Computed values

PBEsol gives Ir3/Ru(0001) (most stable configuration found, no reaction with the surface) (remark: the same calculation in r2SCAN+rVV10 missed its lab check) a per-atom dissociation energy of the supported cluster into isolated adatoms of 0.40 eV, an energy required to detach a single atom from the cluster onto the bare surface as an isolated adatom of 0.72 eV, an E_f/atom, referenced to the bulk metal of 1.10 eV and an E_bind per atom, free-atom reference (positive = stable) of 7.28 eV.